Simulation summary

[PBE] tetragonal Fe3Cu2Zn8 in I-42m: a-axis lattice constant = 8.875 Å, lattice constant c = 8.909 Å